Calculated properties

hydroxylated monoclinic HfO2(-111), with 2.3 terminal OH and 2.3 bridging OH per nm², surface O atom (bonded to 3 Hf, and to Ga of the adsorbate; 1.4 Å below the adsorbate-free surface's top heavy atom) beside the adsorbed product of the step O-H* + Ga(NMe2)3 → O-Ga(NMe2)2* + HNMe2, coverage 0.76 per nm² by r²SCAN+rVV10 (remark: the product may have lower forms) -> O-Hf bond length (min) 2.17 angstrom, longest O-Hf bond distance 2.30 angstrom, O–Ga(ads) bond length 1.93 angstrom